When Bi<sub>2</sub>NiPtO<sub>8</sub> (bismuth nickel platinum oxide) (#10) is calculated with r²SCAN+U, the formation energy from the elements is -0.96 eV per atom. When SrFeCoSi<sub>2</sub> (strontium iron cobalt silicide) (#119) is calculated with DFT-r2SCAN, the saturation magnetization is 0.086 T and the spin polarization at the Fermi level is -27 %. We ran r²SCAN+SOC on SrZnHf<sub>2</sub>N<sub>4</sub> (strontium zinc hafnium nitride) (#63) and found that its valence-band spin splitting is 0.00 meV, its valence-band linear Rashba/Dresselhaus spin-splitting coefficient is 0.00 eV Å, its conduction-band spin splitting is 0.00 meV and its spin-splitting coefficient α for conduction electrons is 0.00 eV Å. We ran DFT-r2SCAN on PdAu2Ga6 (Immm) and found that its 4d-projected electron count per Pd site in the occupied bands is 9.2, its centroid of the occupied Pd 4d PDOS (E<sub>F</sub> = 0) is -4.00 eV, its 5d-projected electron count per Au site in the occupied bands is 9.5, its centroid of the occupied Au 5d PDOS (E<sub>F</sub> = 0) is -5.69 eV, its 4s-projected electron count per Ga site in the occupied bands is 1.2 and its centroid of the occupied Ga 4s PDOS (E<sub>F</sub> = 0) is -6.33 eV. When distrontium diborate (#71) is calculated with DFT-r2SCAN, the hole eff. mass (c direction) is 1.1 m0, the m*<sub>h</sub>,b is 1.6 m0 and the a-axis hole mass m<sub>h</sub>,a is 8.8 m0. We ran DFT-r2SCAN on Li<sub>2</sub>PaPuSe<sub>4</sub> (lithium protactinium plutonium selenide) (#10) and found that its mean Li Bader volume is 4.1 Å3, its mean Pa Bader volume is 22.0 Å3, its mean Pu Bader volume is 21.8 Å3 and its mean Se Bader volume is 35.2 Å3. When La<sub>2</sub>Co<sub>3</sub>CuGe<sub>4</sub> (lanthanum cobalt copper germanide) (#115) is calculated with DFT-r2SCAN, the DOS(E<sub>F</sub>) is 0.49 per eV per atom. When HfCuZnSn (Pmmm) is calculated with DFT-r2SCAN, the optical absorption per unit volume of a small spherical particle in water between 400 and 700 nm is 13 μm²/μm³ and the optical absorption per unit volume of a small spherical particle in water between 700 and 1350 nm is 6.4 μm²/μm³.